crystal; case; method; remark; core-level Ru 3d5/2 binding energy (from the Fermi level, calibrated to one measured line) [eV]; core-level Ru 3d5/2 binding-energy shift (relative to the substrate's own line) [eV]
0.25 ML O(hcp)/Ru(0001)-(2×2); "surface Ru atom (bonded to 2 H and 9 Ru, and to Si of the adsorbate; 1.0 Å below the adsorbate-free surface's top heavy atom) beside reacted SiH3Cl (split into ClHSi (on O and Ru) and 2 × H (on Ru)), θ = 0.99 nm⁻²"; RPBE ΔSCF on r2SCAN+rVV10 geometries; "its lab check passed, but had no case like this; other products may be lower"; 279.81; -0.19